DFT results

Calculations on Cu2AgIn3 (space group Pmma) with r²SCAN yield an atomic volume of 20 A^3/atom. Calculations on the BaZnO₂(02-21) surface (space group P3₁21) with r²SCAN yield a surface energy σ of 0.9 J/m2. Calculations on Sc3In3N2O2F20 (space group P-1) with r²SCAN yield an atomic volume of 14 A^3/atom. With r²SCAN+U, we obtain for BiNi₂ScO₆ (space group R3) a maximum magnetic moment on an individual atom of 1.70 μ_B and an energy of the lowest non-ferromagnetic order relative to the ferromagnetic state of -2 meV per magnetic atom. With r²SCAN, we obtain for Rb₂Se₂O₇ (space group P1) a B0 of 16 GPa. Calculations on Ca4PbTe5 (space group I4/m) with r²SCAN+rVV10 yield a modulus of elasticity in shear of 26 GPa and an elastic modulus (E) of 65 GPa. Calculations on the (130) surface of Ti4GeN2 (space group Cmcm) with r²SCAN yield a surface energy σ of 1.6 J/m2. With r²SCAN+U, we obtain for LaMnRhO4 (space group P3) a heat of formation of -2.3 eV/atom. Calculations on Re₄MnAlB₂ (space group P-6m2) with r²SCAN yield a mass density of 14.01 g/cc, an energy relative to the most stable decomposition products of 274 meV/atom, a cohesive energy of 6.23 eV/atom and a DOS at the Fermi level of 0.55 per eV per atom. Calculations on TiO(NO₃)₂ (space group P2₁/c) with r²SCAN+rVV10 yield a mass density of 2.39 g/cc, an energy relative to the most stable decomposition products of 37 meV/atom and a cohesive energy of 4.60 eV/atom. With r²SCAN, we obtain for Ti₂FeCo₂Sb₃ (space group Cm) a heat of formation of -0.3 eV/atom. Calculations on Be₁₃C₅N₂ (space group R3m) with r²SCAN yield an atomic volume of 7 A^3/atom. Calculations on MgVO2 (space group P21/c) with r²SCAN yield a maximum magnetic moment on an individual atom of 1.81 μ_B, a volume magnetization μ0M of 0.00 T and an energy of the lowest non-ferromagnetic order relative to the ferromagnetic state of -357 meV per magnetic atom. With PBEsol, we obtain for CaCeEuYBi₂Au₂O₁₂ (space group P1) a modulus of elasticity in shear of 37 GPa and an elastic modulus (E) of 99 GPa. Calculations on MnFeB (space group P6₃mc) with PBEsol yield an atomic volume of 9 A^3/atom. Calculations on Al₂Ti₃O₅ (space group P2₁/m) with r²SCAN+U yield a heat of formation of -2.7 eV/atom.